We ran r2SCAN+rVV10 on the reaction GeH4(g) → GeH3* + H* (dissociative adsorption; GeH3 goes to the In atom and H to the P atom) at two bonded surface atoms (bare In and bare P) on adsorbate-free InP(110) (1.47 nm² cell) and found that its Ge-In distance at the transition state (a bond that the reaction forms) is 2.84 Å, its H-P distance at the transition state (a bond that the reaction forms) is 1.76 Å, its Ge-H distance at the transition state (a bond that the reaction breaks) is 1.95 Å and its lower bound on the transition state's imaginary frequency is 919 cm-1.